Calculated properties

Q: What does r2SCAN+rVV10 give for a free-standing (011) film of 8 cation layers cut from monoclinic (P21/c) Hf0.5Zr0.5O2 (Hf and Zr in alternate planes, in-plane lattice relaxed, with areas as cut, bare) (remark: the same calculation in HSE06 missed its lab check; the k-mesh can miss a band edge)?
A: The ionisation energy I from bulk E_v (mean of top and bottom faces) is 6.42 eV.

Task: estimate the r2SCAN+rVV10 result for a freestanding (100)-oriented cubic Fm-3m ZrO2 thin film with a thickness of 5 cation layers (adsorbates: none, symmetry: constrained) (remark: not checked against measurements; keeps its phase only while its symmetry is held; the k-mesh can miss a band edge).
Answer: two-surface average ionization energy (IE) 7.45 eV, electron affinity χ (two-surface average) 3.95 eV and calculated band gap E_g (counting any surface states) 3.50 eV

Task: estimate the HSE06 on r2SCAN+rVV10 geometries result for a free-standing (110) film of 6 cation layers cut from tetragonal (P42/nmc) HfO2 (indexed on a 3.6 × 3.6 × 5.2 Å cell, with 2 HCl taken up on each face per 26 Å² cell) (remark: this method missed its lab check; it may have no barrier to the lower form; sensitive to the arrangement of H; only metastable; the k-mesh can miss a band edge).
Answer: ionisation energy I from bulk E_v (mean of top and bottom faces) 9.66 eV